Computed values

S₅SeSn₃ [P3m1, trigonal], [0001] axis strained uniaxially by -3%
functional: SevenNet-l3i5+D3(BJ) (machine-learned potential)
energy relative to the unstrained cell: 2.076 meV/atom
uniaxial stress, positive in tension: -1.020 GPa

Bi₂FeO₆Ru [R3, rhombohedral]
functional: PET-OMat-S (machine-learned potential)
remark: without LO-TO splitting
highest zone-center phonon: 605 cm⁻¹

Sb₂Th [P4/nmm, tetragonal], cell parameters taken from ThBi₂
functional: DFT-LDA
density of states within about 0.2 eV of the Fermi level: 0.466 states/eV per atom

α-N₄Si₃, +2.4% (0001) biaxial strain
functional: GFN1-xTB (tight binding)
electron effective mass: 0.84 electron masses
observed: N4Si3 (amorphous): electron mass 0.5 m_e (film, approximate value)